Simulation summary

We ran r²SCAN+rVV10 on monoclinic C$_8$N$_4$S$_3$ in P2$_1$/c, No. 14 and found that its electron DOS effective mass is 4.4 m_0, its conduction band effective density of states N$_c$ at 300 K is 2.3e+20 cm⁻³, its spacing of the two lowest CBs is 0.00 eV, its hole effective mass is 3.0 m_0, its density-of-states mass m$_d$* for holes is 2.7 m_0 and its N$_v$ at 300 K is 1.1e+20 cm⁻³.
When orthorhombic AgAlTeSe in I2$_1$2$_1$2$_1$, No. 24 is calculated with r²SCAN+rVV10, the electron DOS effective mass is 0.17 m_0, the conduction band effective density of states N$_c$ at 300 K is 1.8e+18 cm⁻³, the spacing of the two lowest CBs is 1.13 eV, the hole effective mass is 0.97 m_0, the density-of-states mass m$_d$* for holes is 1.7 m_0 and the N$_v$ at 300 K is 5.4e+19 cm⁻³.